Simulation summary

Crystal, Space group, System, Theory, Theoretical smallest direct gap [eV]
CaAl2Se4, I422, -, r2SCAN meta-GGA, 3.570
orthorhombic Pb3SrSe4, "Cmmm, No. 65", -, HSE06 hybrid DFT, 1.156
Sn2O3, P21/c, -1.5% biaxial strain in the (001) plane, RS-DDH, 2.550
tetragonal Al2GaIn2As5, "I-4m2, No. 119", on the lattice of In2GaAl2P5, HSE06 hybrid DFT, 1.848
trigonal ZrGe2O6, "P-31m, No. 162", -, HSE06 hybrid DFT, 5.507
rhombohedral ordered CdS0.5Te0.5, "R3m, No. 160", -, TPSS, 0.198
Cu2ZnSnS4, I-4, -, mBEEF, 0.522
orthorhombic TaBa2RbO5, "Immm, No. 71", +0.8% biaxial strain in the (010) plane, r2SCAN meta-GGA, 3.724